SnGeO3 (space group C2/m), -1.5% isotropic strain within the (001) plane by r2SCAN+rVV10 -> mh* (harmonic average over directions) 0.362 m_e, energy relative to the unstrained structure 3.104 meV/atom, average in-plane stress (tensile positive) -2.207 GPa
HfZr3O8 (space group P-4m2) by PBE (remark: doubtful) -> mh* (harmonic average over directions) 1.550 m_e
Al3P3N8 (space group P-6) by LDA (remark: doubtful) -> mh* (harmonic average over directions) 0.909 m_e
Cd3Hg2S4Se (space group R3m) by r2SCAN -> mh* (harmonic average over directions) 0.159 m_e
Ba4MgZr5O15 (space group Cmmm) by r2SCAN (remark: doubtful) -> mh* (harmonic average over directions) 1.935 m_e
Cu2WS2Se2, sheet, under an in-plane biaxial strain of +1.6% by LDA -> mh* (harmonic average over directions) 0.514 m_e
HfTiS4 (space group I41/amd) by PBEsol -> mh* (harmonic average over directions) 0.862 m_e
HfTi3O8 (space group C222) by PBEsol (remark: doubtful) -> mh* (harmonic average over directions) 2.372 m_e